Computed values

Zn4O3S (space group I-42m), at 12 GPa by GGA-PBEsol → calculated smallest direct gap 0.912 eV
Be2Zn2Se3S (space group Cm) by DD-r²SCANH → calculated smallest direct gap 4.134 eV